Calculations on reacted WCl5 (split into Cl3W (on Ru) and 2 × Cl (on Ru)) on bare Ru(0001) surface (coverage 0.99 per nm²) with r²SCAN on r²SCAN+rVV10 geometries (remark: other products may be lower) yield a Φ_(surface+adsorbate) of 5.25 eV.

Calculations on intact adsorbed N2H4 on bare Mo(110) surface (coverage 0.89 per nm²) with r²SCAN on r²SCAN+rVV10 geometries yield a Φ_(surface+adsorbate) of 3.51 eV.

With r²SCAN on r²SCAN+rVV10 geometries, we obtain for intact adsorbed HBr on clean RuAl(110) (coverage 1.00 per nm²) (remark: at best metastable, as a reacted form is lower) a Φ_(surface+adsorbate) of 4.26 eV.

Calculations on intact adsorbed SiH3(NiPr2) on bare Cu(111) surface (coverage 1.14 per nm²) with r²SCAN on r²SCAN+rVV10 geometries (remark: at best metastable, as a reacted form is lower) yield a Φ_(surface+adsorbate) of 3.72 eV.

With r²SCAN on r²SCAN+rVV10 geometries, we obtain for reacted HF (split into F (on Ti) and H (on Ti)) on clean TiN(100) (coverage 0.86 per nm²) (remark: other products may be lower) a Φ_(surface+adsorbate) of 3.74 eV.

Calculations on reacted H2O2 (split into O (on Rh) and H2O (on Rh)) on bare Rh(111) surface (coverage 1.01 per nm²) with r²SCAN on r²SCAN+rVV10 geometries (remark: other products may be lower) yield a Φ_(surface+adsorbate) of 4.76 eV.

With r²SCAN on r²SCAN+rVV10 geometries, we obtain for intact adsorbed ZrCl4 on bare C54-TiSi2(001) (coverage 0.64 per nm²) (remark: the thin slab distorts; the surface is metastable, as it has a lower form; partly dissociated, with a bond stretched by over 18%) a Φ_(surface+adsorbate) of 4.17 eV.

With r²SCAN on r²SCAN+rVV10 geometries, we obtain for reacted SiMe3Cl (split into C3H9Si (on O) and Cl (on Ir)) on Ir(111), with a quarter layer of O in fcc hollows (2×2) (coverage 0.98 per nm²) (remark: other products may be lower) a Φ_(surface+adsorbate) of 5.15 eV.

Calculations on reacted GaMe3 (split into CH3Ga (on W) and 2 × CH3 (on W)) on bare W(110) surface (coverage 0.88 per nm²) with r²SCAN on r²SCAN+rVV10 geometries (remark: other products may be lower) yield a Φ_(surface+adsorbate) of 4.21 eV.

With r²SCAN on r²SCAN+rVV10 geometries, we obtain for intact adsorbed HNMe2 on bare CoSi2(111), ending in a Si-Co-Si trilayer (coverage 0.91 per nm²) a Φ_(surface+adsorbate) of 4.02 eV.

With r²SCAN on r²SCAN+rVV10 geometries, we obtain for the adsorbed product of the step EtSH → SEt* + H* (EtSH dissociates at a bond to H) on bare Co(0001) surface (coverage 1.19 per nm²) (remark: the product may have lower forms) a Φ_(surface+adsorbate) of 3.28 eV.

Calculations on intact adsorbed Si2H6 on clean NiAl(110) (coverage 1.08 per nm²) with r²SCAN on r²SCAN+rVV10 geometries (remark: partly dissociated, with a bond stretched by over 18%) yield a Φ_(surface+adsorbate) of 4.61 eV.

Calculations on intact adsorbed SiBr4 on bare NiSi(010), in the setting Pnma, whose b is the shortest axis (coverage 0.89 per nm²) with r²SCAN on r²SCAN+rVV10 geometries (remark: the thin slab distorts; the surface is metastable, as it has a lower form; at best metastable, as a reacted form is lower) yield a Φ_(surface+adsorbate) of 4.17 eV.